First-principles data

Na2CaV4O12 [P4/nbm, No. 125] by DFT-r2SCAN => Bader volume averaged over Na sites 8.6 Å3, Bader volume averaged over Ca sites 11.7 Å3, Bader volume averaged over V sites 7.5 Å3, Bader volume averaged over O sites 16.8 Å3
SrSiF6 [R-3m, No. 166] by DFT-r2SCAN => Bader volume averaged over Sr sites 16.1 Å3, Bader volume averaged over Si sites 2.3 Å3, Bader volume averaged over F sites 12.5 Å3
CrTeCl [P3m1, No. 156] by r²SCAN+rVV10 shifted to the HSE06 gap => zero-frequency electronic refractive index 2.83, high-frequency relative permittivity 8.01, refractive index at a wavelength of 589 nm 3.56, long-wavelength birefringence 0.371, birefringence (λ = 589 nm) 0.660, energy at which direct absorption first reaches 1 per micrometre 2.20 eV
KPrPdO3 [C2/m] by r²SCAN shifted to the HSE06 gap => zero-frequency electronic refractive index 2.15, high-frequency relative permittivity 4.62, refractive index at a wavelength of 589 nm 2.25, long-wavelength birefringence 0.283, birefringence (λ = 589 nm) 0.376, energy at which direct absorption first reaches 1 per micrometre 3.33 eV